DFT results

NbAu [P4/nmm]
functional: MS2
E_form: -0.1 eV atom⁻¹